CuAu-ordered GaP0.5As0.5, +0.8% (001) biaxial strain by PBE+D3 => calculated Eg 0.78 eV [experiment: unstrained GaP0.5As0.5 (alloy, F-43m): band gap 2.05 eV]